DFT results

[DFT (r2SCAN)] single-layer TaOF2 with the NbOI2-type structure, relaxed from a polar start (remark: the same calculation in r2SCAN+rVV10 missed its lab check; it has no polar well): polar displacement of the metals along the metal-oxygen chain axis = 0.000 Å
[DFT (PBEsol)] 2D NbOClBr of NbOI2 type with alternating Cl–Br bridge order and metal pairing across Cl, relaxed from a polar start (remark: the same calculation in r2SCAN+rVV10 missed its lab check): polar displacement of the metals along the metal-oxygen chain axis = 0.107 Å